Computed values

Formula	Space group	Method	Remark	Energy of mixing from Sn and Si in the I41/amd structure [meV/atom]
ordered Sn0.75Si0.25	P-4m2	DFT-PBE	doubtful: it includes the strain energy of another functional's geometry	150.3
ordered Sn0.5Si0.5	I-4m2	GFN1-xTB (tight binding)	-	76.07
ordered Sn0.25Si0.75	P-4m2	DFT-PBE	doubtful: it includes the strain energy of another functional's geometry	216.2